{"formula": "theta-Al2O3", "case": "v_{O}–v_{Al} center, charge 0, spin 1/2, on the Al site with 4 O at a mean 1.77 Å and the O site with 3 Al at a mean 1.83 Å, about Cs symmetry, nucleus: Al with 4 O at 1.73 to 1.80 Å, 3.21 Å from the atom with the most spin", "xc": "DD-PBE0 on HSE06 geometries", "remark": "the sign means little, as η is near 1", "quadrupole coupling eQVzz/h of ²⁷Al [MHz]": -5.32}